Formula & Symmetry & Functional & Tr(κ$_L$)/3 at 300 K [W m⁻¹ K⁻¹] & κ$_{ph}$(300 K) perpendicular to the c axis [W m⁻¹ K⁻¹] & c-axis component of the lattice thermal conductivity tensor at 300 K [W m⁻¹ K⁻¹] & Isotopically pure lattice thermal conductivity κ$_{pure}$ at 300 K, averaged over x, y and z [W m⁻¹ K⁻¹] \\
\hline
NaLiMgSe$_2$ & P3m1, #156 & PET-MAD-S 1.6 (machine-learned potential) & 2.792 & 3.468 & 1.440 & 2.837 \\